| crystal | case | functional | result |
|---|---|---|---|
| the third transition state in the aqueous cleavage of the Si-Si bond of SiH2(OH)-SiH3 (a cluster model of silicon) by HF | 3 further explicit waters, etchant at 1 mol/L, associative path; at this point: 3 H transfers | ωB97M-V/SMD//B3LYP-D4 | q$_{IAO}$(central Si) 1.42 e; IAO-derived partial atomic charge on the Si being displaced -0.09 e |
| the fourth transition state in the aqueous cleavage of the Si-Sn bond of SiH3-SnH3 (a cluster model of SiGeSn) by F⁻ | 3 further explicit waters, etchant at 1 mol/L, associative path; at this point: H transfer | ωB97M-V/SMD//B3LYP-D4 | q$_{IAO}$(central Si) 1.06 e; IAO-derived partial atomic charge on the Sn being displaced 0.21 e |
| second intermediate in the aqueous cleavage of the Si-Si bond of SiH2(SiH3)-SiH3 (a cluster model of silicon) by OH⁻ | 3 further explicit waters, etchant at 1 mol/L, associative path; at this point: with the bond broken and a new group on the center | ωB97M-V/SMD//B3LYP-D4 | q$_{IAO}$(central Si) 0.84 e; IAO-derived partial atomic charge on the Si being displaced -0.21 e; Si–O Wiberg index for the newly created bond 0.75 |
| second intermediate in the aqueous cleavage of the Si-Si bond of Si(SiH3)(OH)2-SiH3 (a cluster model of silicon) by NH3 | 3 further explicit waters, etchant at 1 mol/L, associative path; at this point: with the bond broken and a new group on the center | ωB97M-V/SMD//B3LYP-D4 | q$_{IAO}$(central Si) 1.47 e; IAO-derived partial atomic charge on the Si being displaced -0.26 e; Si–N Wiberg index for the newly created bond 0.57 |
| the second intermediate in the aqueous cleavage of the Si-Si bond of Si(OH)2F-SiH3 (a cluster model of silicon) by HF2⁻ | 3 further explicit waters, etchant at 1 mol/L, associative path; at this point: with the bond broken and a new group on the center | ωB97M-V/SMD//B3LYP-D4 | q$_{IAO}$(central Si) 2.05 e; IAO-derived partial atomic charge on the Si being displaced -0.23 e |